Computed values

At the PBE level, PrFeB4 [Pbam] (remark: 4f levels left out) shows a theoretical gap between filled and empty bands at the mesh's k-points, which can be wider than the band gap (0 if under 0.1 eV) of 0.00 eV.

According to LDA, Y3ScO6 [R3] ((10-10) biaxial strain, ε = +0.5%) (remark: doubtful) has a hole mass (harmonic mean over directions) of 2.721 m_e.

As measured, Sn3N4 (γ, spinel, Fd-3m) has a bulk modulus of 149 GPa (equation of state). According to PBEsol, tin(IV) nitride (Sn3N4) [I-43d] has a bulk modulus of 75 GPa.

In experiments on TiO2 (anatase, I41/amd), the smallest direct gap is 3.5 eV. At the PBEsol level, titania (TiO2) [P3221] shows a theoretical smallest direct gap of 3.396 eV.

At the PBE level, a free-standing 2D crystal of WMoO6 (uniaxial ε = +1.2% along the shortest lattice translation) (remark: doubtful) shows an electron affinity of 6.95 eV.

According to PW91, Pb7GeO8 [Cm] has a theoretical smallest direct gap of 1.172 eV.

At the PBEsol level, SnSi3O8 [P3m1] shows an energy of formation of -2.41 eV per atom.

According to r²SCAN, SnSi5Ge6 [Pm] has a shortest distance from Si to its first shell of neighbours of 2.362 Å and a longest distance from Si to its first shell of neighbours of 2.452 Å.

According to PBEsol, AgLiBi2O6 [R3] has a density of 8.105 g/cm³, a mean distance to the nearest neighbour of 2.123 Å, a lattice constant a of 5.575 Å, a lattice constant c of 14.36 Å and a mean distance from the Ag site to its 6 nearest neighbours of 2.467 Å.

At the PBEsol level, FePtB [Ima2] shows a net moment of 0.78 μB per atom.

According to PBE+D3(BJ), CuSbCl2I2 [P3m1] (under 1 GPa) has a lattice constant a of 4.099 Å, a lattice constant c of 11.08 Å, a density of 5.252 g/cm³, a mean distance to the nearest neighbour of 2.787 Å, a shortest distance from Cu to its first shell of neighbours of 2.695 Å and a change in volume of -3.422 %.

At the PBEsol level, VNbSiN [R3m] shows an energy of formation of -0.79 eV per atom.

At the PBE level, Mg3Fe2Ga [Fd-3m] shows an energy of formation of -0.05 eV per atom.

According to MACE-MPA-0 (machine-learned potential), HfTi2Ta2N5 [R3m] has a shear modulus (Hill average) of 93.41 GPa, a Young's modulus (Hill average) of 252.0 GPa, an elastic constant C11 of 388.6 GPa, an elastic constant C12 of 196.1 GPa, an elastic constant C13 of 238.3 GPa and an elastic constant C33 of 381.0 GPa.

At the PET-OMat-S (machine-learned potential) level, CsW2O6 [Fd-3m] shows a volume of 16.1 Å³ per atom.

According to LDA, GeSi2O6 [C222] ((100) biaxial strain, ε = +2%) has a mean electron mass of 0.64 electron masses.